Compound; Symmetry; Case; Functional; Remark; Result
strontium-doped zinc blende ZnO, 4.17 at.% on the cation sublattice; -; fully relaxed, single Zn46Sr2O48 SQS; r2SCAN+rVV10; -; "effective coordination number around Zn 4.0; average bond length of Zn 1.969 Å; effective coordination number around Sr 4.0; average bond length of Sr 2.325 Å; effective coordination number around O 3.9; average bond length of O 1.972 Å"
IGZO; P2/m, monoclinic; Li–H complex (Li_Zn–H_i), cation-ordered structure, total magnetic moment 1 μB for q = +1 and 0 μB for q = 0; DFT-HSE06; such energies were too low in their lab check; "vertical emission energy for radiative electron capture at charge state +1 1.71 eV; vertical optical transition energy for hole ionization at q = +1 1.31 eV"
silver; Fm-3m, cubic; interstitial F diffusion, at the highest-energy saddle point for 3D diffusion, F coordinated by 4 Ag; DFT-r2SCAN; -; "lower F vibrational frequency ħω normal to the jump path in a rigid host lattice 44 meV; higher vibrational energy ħω of F perpendicular to the migration path (host atoms fixed) 44 meV"
gas-phase dissociative ionization e⁻ + Co(NMe2)2 → Co(NMe2) + NMe2⁺ + 2 e⁻; -; -; PBE0-D3(BJ)//ωB97X-D3(BJ); "not checked against measurements; a ground state's spin is unsure; an electronic state is unsure; the ion is taken intact, though it has a lower isomer"; thermodynamic threshold (T = 0 K) 11.63 eV